## monoclinic In4Ga3BAl2Sb10 [C2]
LDA results
remark: doubtful: it includes the strain energy of another functional's geometry
ΔE_mix vs. C2221 In2Ga2AlSb5 and C2221 In2B2AlSb5: 1.924 meV per atom